Computed values

Hf2 O1 Zr2 (P4/mmm) by r2SCAN meta-GGA => enthalpy of formation -1.16 eV/atom
BaCuAl3 (I4mm) by r2SCAN meta-GGA => enthalpy of formation -0.24 eV/atom
Cs3PrPm2S6 (C2/m) by r2SCAN+rVV10 => enthalpy of formation -2.14 eV/atom
Ge3 Ni1 Pr1 (Cmmm) by r2SCAN meta-GGA => enthalpy of formation -0.62 eV/atom
B2 Fe3 Ni3 (P21) by r2SCAN meta-GGA => enthalpy of formation -0.17 eV/atom
Cr2 Fe1 Ir6 (Fmmm) by r2SCAN meta-GGA => enthalpy of formation -0.16 eV/atom
N2 S1 Sc4 Zn1 (P-6m2) by r2SCAN meta-GGA => enthalpy of formation -1.62 eV/atom
Rb4Y3ScTe8 (R-3m) by r2SCAN+rVV10 => enthalpy of formation -1.61 eV/atom
C20H18O (P-1) by r2SCAN+rVV10 => enthalpy of formation -0.07 eV/atom
N4 Np1 Pu1 Sr2 (P2/m) by r2SCAN meta-GGA => enthalpy of formation -1.35 eV/atom
C6 Cr1 K3 N6 (P21/c) by r2SCAN meta-GGA => enthalpy of formation -0.23 eV/atom
Ge4 O7 Rb2 (P-3m1) by r2SCAN meta-GGA => enthalpy of formation -1.78 eV/atom
Au1 Ge4 Ir3 Sr2 (P-4m2) by r2SCAN meta-GGA => enthalpy of formation -0.56 eV/atom
Au8 Zr1 (I4/mmm) by r2SCAN meta-GGA => enthalpy of formation -0.18 eV/atom
Br4 I2 Pu1 Tl2 (C2/m) by r2SCAN+U => enthalpy of formation -1.23 eV/atom
Pt5 Sb1 (Cmmm) by r2SCAN meta-GGA => enthalpy of formation -0.10 eV/atom
Br1 Cl5 Ir1 Rb2 (I4mm) by r2SCAN+rVV10 => enthalpy of formation -1.45 eV/atom
Al3 Zn1 (R-3m) by r2SCAN meta-GGA => enthalpy of formation 0.02 eV/atom
B2 Ni7 Y3 (R-3m) by r2SCAN meta-GGA => enthalpy of formation -0.47 eV/atom
Cl8 Cs1 Hg1 Pu2 (P2/m) by r2SCAN+rVV10 => enthalpy of formation -2.03 eV/atom
Zr6AlSn (P4/mmm) by r2SCAN meta-GGA => enthalpy of formation -0.35 eV/atom
Ni2ZrGe (Cmcm) by r2SCAN meta-GGA => enthalpy of formation -0.59 eV/atom
Al1 F6 In3 (Fm-3m) by r2SCAN meta-GGA => enthalpy of formation -2.56 eV/atom
LuAu2In (Fm-3m) by r2SCAN meta-GGA => enthalpy of formation -0.73 eV/atom